1. FeI2, nanosheet, two stacked monolayers, same orientation, iodine above deeper-lying iodine: GGA-PBE DOS near EF (about ±0.2 eV) 1.322 states/eV per atom, spin polarization ratio near the Fermi energy -99.99 %, highest spin moment of any atom 3.286 μB
2. Ta2Nb2C2TeS (space group Pmm2, #25), superlattice with 1/1 periodicity: GGA-PBE DOS near EF (about ±0.4 eV) 0.427 states/eV per atom